First-principles data

[rev-vdW-DF2] the reaction CuF* → Cu* + F* on Cu(111): stretched Cu-F bond length in the TS geometry (bond breaking) = 2.37 Å, magnitude of the TS imaginary frequency with the slab atoms held fixed = 70 cm^-1, Q_ads^TS (Bader, net) = -0.53 e, ZPE correction to E_a,fwd = -0.02 eV